crystal & space group & case & functional & result \\
\hline
cubic ZnBe$_3$Te$_4$ & P$\bar{4}$3m & (110)-oriented surface & r²SCAN+rVV10 & surface energy 0.53 J/m2 \\
monoclinic Hf$_3$ZrN$_2$ & Pm & - & DFT (r2SCAN) & formation energy -1.38 eV/atom \\
Cu₂CdGeSeS₃ & Cm & - & ensemble Monte Carlo (on r²SCAN's valleys corrected by HSE06) & mean velocity of electrons over their first 50 nm at 100 kV/cm 3.10 10⁷ cm/s; drift velocity of electrons at 100 kV/cm 0.81 10⁷ cm/s \\
monoclinic Ag$_2$Mg$_2$TeO$_6$ & C2/m & - & r²SCAN with the gap of HSE06, with independent particles & film's extinction coefficient k at 365 nm 0.01; film's refractive index n at 365 nm 2.03 \\